DFT results

Crystal  Symmetry  Method  Remark  Result
strontium ruthenium oxide SrRuO5  Cc  r2SCAN  the magnetic order is undecided  maximum local magnetic moment 0.13 Bohr magnetons; saturation magnetisation μ_0M_s 0.00 T; energy of the lowest non-ferromagnetic order relative to the ferromagnetic state 1 meV per magnetic atom
nickel indium oxide Ni2In2O5  C2/c  r²SCAN+U  -  maximum local magnetic moment 1.66 Bohr magnetons; saturation magnetisation μ_0M_s 0.00 T; energy of the lowest non-ferromagnetic order relative to the ferromagnetic state -40 meV per magnetic atom
Ba5C2F2  C2/m  r2SCAN  the magnetic order is undecided  maximum local magnetic moment 0.04 Bohr magnetons; saturation magnetisation μ_0M_s 0.02 T; unsigned degree of spin polarisation at EF 7 %
silver scandium ruthenium oxide Ag2ScRuO5  C2/m  r2SCAN  -  maximum local magnetic moment 1.35 Bohr magnetons; saturation magnetisation μ_0M_s 0.00 T; energy of the lowest non-ferromagnetic order relative to the ferromagnetic state -183 meV per magnetic atom
La4Co3Ru  R-3m  r2SCAN  -  maximum local magnetic moment 1.58 Bohr magnetons; saturation magnetisation μ_0M_s 0.00 T; unsigned degree of spin polarisation at EF 0.00 %; energy of the lowest non-ferromagnetic order relative to the ferromagnetic state -6 meV per magnetic atom
copper iron scandium oxide CuFeSc2O6  P2/m  r²SCAN+U  -  maximum local magnetic moment 3.96 Bohr magnetons; saturation magnetisation μ_0M_s 0.00 T; energy of the lowest non-ferromagnetic order relative to the ferromagnetic state -78 meV per magnetic atom
lithium gadolinium hafnium oxide LiGdHfO4  Pnma  r2SCAN  the magnetic order is undecided  maximum local magnetic moment 6.86 Bohr magnetons; saturation magnetisation μ_0M_s 0.00 T; energy of the lowest non-ferromagnetic order relative to the ferromagnetic state -1 meV per magnetic atom
lanthanum iron fluoride LaFeF6  C2/m  r²SCAN+U  -  maximum local magnetic moment 4.05 Bohr magnetons; saturation magnetisation μ_0M_s 0.00 T; energy of the lowest non-ferromagnetic order relative to the ferromagnetic state -83.8 meV per magnetic atom
Ba3Mn2Sc2Si2O5  I4/mmm  r2SCAN  the magnetic order is undecided  maximum local magnetic moment 3.37 Bohr magnetons; saturation magnetisation μ_0M_s 0.30 T; unsigned degree of spin polarisation at EF 26 %; energy of the lowest non-ferromagnetic order relative to the ferromagnetic state 0.0 meV per magnetic atom
RuSF2  P21/c  r²SCAN+rVV10  the magnetic order is undecided  maximum local magnetic moment 1.09 Bohr magnetons; saturation magnetisation μ_0M_s 0.10 T; unsigned degree of spin polarisation at EF 26 %; energy of the lowest non-ferromagnetic order relative to the ferromagnetic state -18 meV per magnetic atom
lithium manganese nitride Li3MnN2  Ibam  r2SCAN  -  maximum local magnetic moment 2.91 Bohr magnetons; saturation magnetisation μ_0M_s 0.21 T; unsigned degree of spin polarisation at EF 37 %; energy of the lowest non-ferromagnetic order relative to the ferromagnetic state -115 meV per magnetic atom
Y2CuFeO5  Pmn21  r²SCAN+U  -  maximum local magnetic moment 3.86 Bohr magnetons; saturation magnetisation μ_0M_s 0.00 T; energy of the lowest non-ferromagnetic order relative to the ferromagnetic state -137 meV per magnetic atom